a free-standing (112) film of 10 cation layers cut from tetragonal (P42/nmc) Hf0.5Zr0.5O2 (indexed on a 3.6 × 3.6 × 5.2 Å cell, Hf and Zr in alternate planes, bare) was studied in one-shot HSE06 on r2SCAN+rVV10 orbitals and geometries (remark: not checked against measurements; it may have no barrier to the lower form; only metastable; the k-mesh can miss a band edge), where its ionisation energy (mean of both faces) equals 7.28 eV, its electron affinity (mean of both faces) equals 1.96 eV and its calculated band gap (counting any surface states) equals 5.32 eV.